First-principles data

In3MgSn2 (010) surface (space group Cmmm), 14.3 Å film
functional: DFT (PBEsol)
calculated band gap: 0.0 eV

GaIn2Se2Te (space group Cm), 2D sheet, 2 layers
functional: HISS
calculated band gap: 2.0 eV

wurtz-stannite Ag2CdGeS4
functional: GW (G0W0@HSE06)
calculated band gap: 2.0 eV
experiment: Ag2CdGeS4 (orthorhombic): band gap = 2.32 eV

Mo5Sc (010) surface (space group Cmmm), 9.6 Å film
functional: HISS
calculated band gap: 0.0 eV

AgAs4CuNa10 (space group P2/m)
functional: M06-HF
calculated band gap: 4.7 eV

Al5CuRh4 (101) surface (space group P4/mmm), 11.6 Å film
functional: HISS
calculated band gap: 0.0 eV

AsAuSe (space group Pca2_1)
functional: HSE06+D3
calculated band gap: 0.9 eV

MnPt7Si2 (100) surface (space group I4/mmm), 3.9 Å film
functional: DFT (PBEsol)
remark: not the ground state
calculated band gap: 0.0 eV